First-principles data

With r2SCAN, we obtain for AlMnSr2O5 [No. 26] a net moment of 0.00 μB per atom. Calculations on NaInI4 [P21/c] with r²SCAN+rVV10 yield a net moment of 0.00 μB per atom. With r²SCAN+rVV10, we obtain for ordered MoTe1.4Se0.6 [No. 160] a net moment of 0.00 μB per atom. With r2SCAN, we obtain for WTi6Si [No. 200] a net moment of 0.57 μB per atom. With r2SCAN, we obtain for Th13Co8Au6Pb13 [R3] (remark: the magnetic order is undecided) a net moment of 0.00 μB per atom. Calculations on VLiH4 [No. 123] with r2SCAN yield a net moment of 0.00 μB per atom. Calculations on Sr2B6O11 [No. 5] with PBE yield a net moment of 0.00 μB per atom. With r2SCAN, we obtain for Zn3PdIrNa [No. 187] a net moment of 0.00 μB per atom. With PBE, we obtain for Ni3O6P [No. 164] a net moment of 0.01 μB per atom. Calculations on Pd6GdLa [No. 225] with r2SCAN (remark: the magnetic order is undecided) yield a net moment of 0.00 μB per atom. Calculations on ThLaPN4 [No. 6] with r²SCAN+rVV10 yield a net moment of 0.00 μB per atom. With HSE06, we obtain for Al2MgC3 [No. 164] a net moment of 0.00 μB per atom. With r2SCAN, we obtain for Cu6NaRbS4 [No. 8] a net moment of 0.00 μB per atom. Calculations on Cs4CuNiS4 [I222] with r2SCAN yield a net moment of 0.00 μB per atom. Calculations on rock-salt cesium hydride [No. 225] with r2SCAN yield a net moment of 0.00 μB per atom. Calculations on Lu2Ba3O6 [No. 167] with r2SCAN yield a net moment of 0.00 μB per atom.